the gas-phase dissociative ionization e⁻ + IrMeF2 → IrMeF⁺ (rearranged) + F + 2 e⁻ by B2GP-PLYP-D3(BJ)//ωB97X-D3(BJ) (remark: not checked against measurements) -> thermochemical onset at 0 K 12.82 eV
gas-phase dissociative attachment (e + Ru(CO)(N$_2$) → CO + Ru(N$_2$)⁻) by CCSD(T)//ωB97X-D3(BJ) (remark: not checked against measurements) -> thermochemical onset at 0 K 1.11 eV
the gas-phase dissociative ionization e⁻ + GaBrI → GaI + Br⁺ + 2 e⁻ by PBE0-D3(BJ)//ωB97X-D3(BJ) (remark: not checked against measurements) -> thermochemical onset at 0 K 13.52 eV
TiF$_3$(OH$_2$) + F⁺ + 2e⁻ channel in the electron ionization of gas-phase TiF$_4$(OH$_2$) by B2GP-PLYP-D3(BJ)//ωB97X-D3(BJ) (remark: not checked against measurements) -> thermochemical onset at 0 K 22.81 eV
gas-phase dissociative ionization e⁻ + HfCl4(SMe2) → HfCl3(SMe2)⁺ + Cl + 2 e⁻ by ωB97M-V//ωB97X-D3(BJ) (remark: not checked against measurements) -> thermochemical onset at 0 K 10.90 eV
the gas-phase dissociative ionization e⁻ + TiCl(OEt) → TiCl + OEt⁺ (rearranged) + 2 e⁻ by PBE0-D3(BJ)//ωB97X-D3(BJ) (remark: not checked against measurements) -> thermochemical onset at 0 K 11.01 eV
gas-phase dissociative electron attachment e⁻ + MoO(OMe)2 → Mo(OMe)2 + O⁻ by ωB97M-V//ωB97X-D3(BJ) (remark: not checked against measurements; unsure, as CCSD(T) disagrees; a ground state's spin is unsure) -> thermochemical onset at 0 K 5.19 eV
electron-induced heterolytic cleavage RhFCl → RhF⁺ + Cl⁻ in the gas phase by B2GP-PLYP-D3(BJ)//ωB97X-D3(BJ) (remark: not checked against measurements) -> thermochemical onset at 0 K 9.12 eV
gas-phase dissociative electron attachment e⁻ + SnCl3(OEt) → SnCl3⁻ + OEt by B2GP-PLYP-D3(BJ)//ωB97X-D3(BJ) (remark: not checked against measurements; a structure keeps a stray imaginary mode) -> thermochemical onset at 0 K -1.02 eV
gas-phase dissociative electron attachment e⁻ + HfCl3(StBu) → HfCl3 + StBu⁻ by ωB97M-V//ωB97X-D3(BJ) (remark: not checked against measurements) -> thermochemical onset at 0 K 1.91 eV
Br⁻ + H channel of DEA to gaseous HBr by ωB97M-V//ωB97X-D3(BJ) (remark: not checked against measurements) -> thermochemical onset at 0 K 0.39 eV
the gas-phase ion-pair formation e⁻ + AlH2(OSiMe3) → AlH2⁺ + OSiMe3⁻ + e⁻ by CCSD(T)//ωB97X-D3(BJ) (remark: not checked against measurements) -> thermochemical onset at 0 K 9.94 eV
gas-phase dissociative electron attachment e⁻ + MgCp2 → MgCp⁻ + Cp by B2GP-PLYP-D3(BJ)//ωB97X-D3(BJ) (remark: not checked against measurements) -> thermochemical onset at 0 K 2.55 eV
gas-phase dissociative electron attachment e⁻ + GaH3(NMe3) → GaH3⁻ + NMe3 by CCSD(T)//ωB97X-D3(BJ) (remark: not checked against measurements) -> thermochemical onset at 0 K 0.86 eV
gas-phase dissociative attachment (e + AgCl(PH$_3$) → PH$_3$ + AgCl⁻) by ωB97M-V//ωB97X-D3(BJ) (remark: not checked against measurements) -> thermochemical onset at 0 K -0.19 eV
gas-phase ion-pair formation e⁻ + GeCl(NMe2) → Ge(NMe2)⁺ + Cl⁻ + e⁻ by CCSD(T)//ωB97X-D3(BJ) (remark: not checked against measurements) -> thermochemical onset at 0 K 7.08 eV
gas-phase ion-pair formation e⁻ + AsH2(NEtMe) → AsH2⁻ + NEtMe⁺ (rearranged) + e⁻ by PBE0-D3(BJ)//ωB97X-D3(BJ) (remark: not checked against measurements) -> thermochemical onset at 0 K 6.25 eV
the gas-phase dissociative electron attachment e⁻ + InCl2 → InCl + Cl⁻ by ωB97M-V//ωB97X-D3(BJ) (remark: not checked against measurements) -> thermochemical onset at 0 K -1.71 eV
reaction TaF$_3$(OH)(g) + e⁻ → TaF$_3$⁺(g) + OH(g) + 2e⁻ by B2GP-PLYP-D3(BJ)//ωB97X-D3(BJ) (remark: not checked against measurements) -> thermochemical onset at 0 K 12.93 eV
gas-phase dissociative ionization e⁻ + SiCpH3 → SiH3⁺ + Cp + 2 e⁻ by ωB97M-V//ωB97X-D3(BJ) (remark: not checked against measurements) -> thermochemical onset at 0 K 10.98 eV
gas-phase dissociative ionization e⁻ + Zr(MeCp)Me(OMe) → Zr(MeCp)(OMe)⁺ + CH3 + 2 e⁻ by B2GP-PLYP-D3(BJ)//ωB97X-D3(BJ) (remark: not checked against measurements) -> thermochemical onset at 0 K 8.58 eV
H atom elimination from HNiPr$_2$ upon gas-phase electron capture to leave the (CH$_3$)$_2$CHNHC(CH$_3$)$_2$⁻ anion, parent molecule: diisopropylamine by ωB97M-V//ωB97X-D3(BJ) (remark: not checked against measurements) -> thermochemical onset at 0 K 3.94 eV
CFCl$_2$ + I⁺ + 2e⁻ channel in the electron ionization of gas-phase CFCl$_2$I by ωB97M-V//ωB97X-D3(BJ) -> thermochemical onset at 0 K 12.14 eV
gas-phase dissociative ionization e⁻ + ZnEt2(NCMe) → ZnEt2 + MeCN⁺ + 2 e⁻, NCMe: acetonitrile by PBE0-D3(BJ)//ωB97X-D3(BJ) (remark: not checked against measurements) -> thermochemical onset at 0 K 11.99 eV